At the LAK on r2SCAN geometries level, an In atom (bonded to 5 O; 3.41 Å from the defect) at interstitial H (charge +1; as a hydroxyl; nearest metals Ga at 2.5 Å, In at 2.8 Å, In at 2.9 Å, In at 3.0 Å and In at 3.0 Å) in underdense amorphous InGaZnO4 of density 4.75 g/cm³ (remark: such values missed their lab check, which had only other elements; a learned potential made the glass; includes a lasting rearrangement of the glass) shows a C_Q(¹¹⁵In) of -176 MHz.